r²SCAN gives an O atom (bonded to 2 In and 2 Zn; 3.70 Å from the defect) at an O vacancy holding one H (charge -1; as H on metal; the missing O was bonded to 1 In, 1 Ga and 2 Zn; nearest metals Zn at 1.5 Å, Ga at 1.7 Å, Zn at 2.0 Å, In at 2.6 Å and Ga at 3.5 Å) in a-In–Ga–Zn–O with cation ratio In:Ga:Zn = 1:3:6 (remark: such values missed their lab check; a learned potential made the glass; metals trap two of the electrons, and in HSE06 such forms are almost never as stable as charge +1) an electric quadrupole coupling constant C_Q of the O-17 nucleus of -2.25 MHz and an electric-field-gradient (EFG) asymmetry η of 0.79.
r²SCAN+rVV10 predicts that a short-circuited Ti(0001)/wurtzite Al$_{0.86}$B$_{0.14}$N(0001)/Ti(0001) capacitor (8 cation planes thick, ordered alloy with zigzag chains of the rarer cation, hcp Ti strained to fit the film, single domain, at the interface that the polarization points toward) (remark: not checked against measurements; an electrode reconstructed; an interface reacted; the film reconstructed here) has a number of contacts from film N to electrode Ti, normalized by interface area of 21.5 per nm², a d$_{min}$(N_film–Ti_electrode) of 2.02 angstrom, a mean interfacial bond length between film N and electrode Ti of 2.09 angstrom, a number of contacts from film B to electrode Ti, normalized by interface area of 3.6 per nm², a d$_{min}$(B_film–Ti_electrode) of 2.29 angstrom and a mean interfacial bond length between film B and electrode Ti of 2.33 angstrom.
G0W0 from r²SCAN + r²SCAN+rVV10 relaxation energies gives tin on the cadmium site in zinc-blende CdTe (remark: spin-orbit coupling matters here, and is left out; not converged with the cell's size; not checked against measurements) a (2+/+) CTL above the VBM of 0.72 eV and a (+/0) CTL above the VBM of 1.07 eV. Experiment gives CdTe (F-43m) a defect level above the valence band of 0.8 eV (for Sn, deep donor, Sn2+/3+ level) and a defect level below the conduction band of 0.85 eV (for Sn, deep donor, Cd site).
r²SCAN on r²SCAN+rVV10 geometries predicts that the adsorbed product of the step MeOH → OMe* + H* (MeOH dissociates at a bond to H) on bare wurtzite ZnO(10-10) (coverage 0.75 per nm²) (remark: the product may have lower forms) has a ΔE$_{vac}$ (adsorbate-covered minus adsorbate-free surface) of -0.30 eV.
LAK on r²SCAN geometries gives a Zn atom (bonded to 4 O; 3.87 Å from the defect) at an O vacancy holding two H (charge 0; as one H on metal and a hydroxyl; the missing O was bonded to 3 In; nearest metals In at 2.0 Å, In at 2.2 Å, In at 2.3 Å, Zn at 3.0 Å and In at 3.2 Å) in a-InGaZnO$_4$ (remark: such values missed their lab check; a learned potential made the glass; includes a lasting rearrangement of the glass) a C_Q(⁶⁷Zn) of 31.1 MHz.
LAK on r²SCAN geometries gives a Ga atom (bonded to 4 O; 2.52 Å from the defect) at interstitial H (charge -1; as a hydroxyl; nearest metals Ga at 2.5 Å, In at 2.7 Å, Ga at 2.7 Å, In at 2.9 Å and Ga at 3.1 Å) in a-In–Ga–Zn–O with cation ratio In:Ga:Zn = 3:1:1 (remark: such values missed their lab check; a learned potential made the glass; it may ionize in a larger cell; metals trap two of the electrons, and in HSE06 such forms are almost never as stable as charge +1; includes a lasting rearrangement of the glass) a ⁷¹Ga quadrupolar coupling constant C_Q of -7.3 MHz.
r²SCAN gives a Ga vacancy with added H near the interface of Al2SiO5 on GaN(0001) (3.5 Å into the GaN from interface 1, the Ga face, (0001), of GaN against Al2SiO5) (remark: one site in one model; a metastable level in HSE06; a broken-symmetry spin state; the same calculation in HSE06 missed its lab check) a thermodynamic charge transition level ε(+1/0) referenced to the GaN valence band maximum of 0.11 eV.
CCSD(T)//ωB97X-D3(BJ) predicts that the gas-phase ligand exchange Ta(CH3)2I3 + Al(CH3)3 → Ta(CH3)3I2 + Al(CH3)2I (remark: not checked against measurements) has a Δ$_r$H(298 K) of -15.2 kJ mol⁻¹.
r²SCAN on HSE06 geometries predicts that F on O's site next to La on Zr's site in ZrSiO4 in I41/amd (charge -1, spin 1/2, about Cs symmetry, nucleus: Si with 4 O at 1.61 to 1.63 Å, 3.66 Å from the atom with the most spin, mean of 2 alike) (remark: this charge is never the stable one) has a spin density integrated over the atom's Voronoi cell of 0.006 electrons.
DLPNO-CCSD(T)/CBS//B3LYP-D4 plus ωB97M-V/SMD solvation predicts that the reaction of the F⁻ anion with Si(OSiH$_3$)F$_2$–OSiH$_3$ (model compound for SiO$_2$) that cleaves the Si–O linkage in water (2 further explicit waters, etchant at 1 mol/L, associative path) (remark: this method missed its lab check) has a Gibbs energy ΔG of the post-reactive complex relative to the reactants at infinite separation (25 °C) of -11.0 kJ mol⁻¹.
r²SCAN+rVV10 predicts that the etch step (*N)3Si(OH) + H2O(g) → (*N)2Si(OH)2 + *NH (H2O breaking the Si-N back bond) on a-Si$_3$N$_4$ surface model with 4.3 NH$_2$ sites and 4.3 NH sites per nm² (at the Si that starts bonded to O at 1.65, N at 1.74, N at 1.75 and N at 1.77 Å, whose 1.77 Å bond breaks, 1.16 nm² cell) (remark: not checked against measurements; its edge-sharing tetrahedra may be unusually reactive; one patch of a glass that a learned potential made; one site of one small amorphous model; the surface is metastable, as it has a lower form) has a ΔE (separated reactants → product) of 0.56 eV.
r²SCAN ΔSCF on r²SCAN+rVV10 geometries gives a surface Hf atom (bonded to 6 O, and to O of the adsorbate; 1.5 Å below the adsorbate-free surface's top heavy atom) beside the adsorbed product of the step O-HfBr3* + H2O → O-HfBr2(OH)* + HBr (earlier: HfBr4 binds at O-H and loses Br as HBr) on hydroxylated monoclinic HfO$_2$ (-111) facet with 2.3 terminal OH and 2.3 μ-OH groups per nm² (coverage 0.76 per nm²) (remark: its lab check passed, but had no case like this; the product may have lower forms; less sure for a transition metal in a compound) a Hf 4f7/2 BE shift from the substrate signal of 0.17 eV, an initial-state contribution to the substrate-referenced hafnium 4f7/2 binding-energy shift of 0.11 eV and a Hf 4f7/2 core-level shift from the substrate line (final-state part only) of 0.06 eV.